First-principles data

Q: What does r²SCAN+rVV10 give for ordered Na$_{0.5}$Li$_{0.5}$Ca$_2$SbO (space group P$\bar{4}$m2)?
A: The energy of formation is -1.85 eV per atom.

Q: What does Boltzmann equation in PET-MAD, on a structure that the potential relaxed and DFT didn't give for Al1 As2 Na3 (space group Ibam) (temperature: 300)?
A: The share of the lattice thermal conductivity that is tunnelling between modes at 300 K by the Boltzmann equation in a learned potential is 18.55 %, the share of the heat-carrying phonons' scattering that is by four-phonon collisions at 300 K by the Boltzmann equation in a learned potential is 15.1 %, the free path beyond which half of the heat is carried at 300 K by the Boltzmann equation in a learned potential is 5.8 nm, the lattice thermal conductivity along a at 300 K by the Boltzmann equation in a learned potential is 1.11 W/(m K), the lattice thermal conductivity along b at 300 K by the Boltzmann equation in a learned potential is 1.05 W/(m K) and the lattice thermal conductivity along c at 300 K by the Boltzmann equation in a learned potential is 1.42 W/(m K).

Q: What does r2SCAN meta-GGA give for the (10-13) surface of LiCaSn (space group P-6m2)?
A: The surface energy is 0.75 J/m².

Task: estimate the r2SCAN meta-GGA result for B4 In1 Sn1 Ta4 (space group P$\bar{6}$m2).
Answer: bulk modulus 196 GPa

Q: What does r2SCAN meta-GGA give for Lu2 O4 (space group C2/m)?
A: The volume is 12.1 Å³ per atom.

Task: estimate the r²SCAN+DMFT at 600 K with a fixed double counting, paramagnetic, with an assumed rate for phonons result for Fe15 Si9 Ti4 V4 (space group F$\bar{4}$3m) (double counting: fixed, bands: r2scan, kelvin: 600).
Answer: resistivity at 600 K by DMFT 232 μΩ cm

Task: estimate the HSE06 hybrid DFT result for Th2Ge2NbN7 (space group P-421m).
Answer: volume 14.3 Å³ per atom

Task: estimate the HSE06 hybrid DFT result for B16 Ir1 Lu4 V3 (space group Pm).
Answer: calculated band gap 0.00 eV

Q: What does r2SCAN meta-GGA give for Al3 Cr1 S6 (space group R3)?
A: The largest atomic moment is 2.71 μB, the magnetisation is 0.00 T and the lead of parallel spins over the best other order is -10 meV per magnetic atom.

Q: What does r2SCAN meta-GGA give for Mg7 N2 Sc3 (space group P$\bar{3}$m1)?
A: The resistivity at 300 K is 14.8 μΩ cm.

Q: What does r2SCAN meta-GGA give for B2 C1 Ni2 Sc1(151) (space group Cmcm) (spin-restricted)?
A: The work function is 4.09 eV.

Q: What does r²SCANh give for GaWN3 (space group Cc)?
A: The calculated least direct gap is 3.01 eV, the calculated band gap with spin-orbit coupling is 2.84 eV, the density is 5.96 g/cm³ and the energy above competing phases is 233 meV/atom.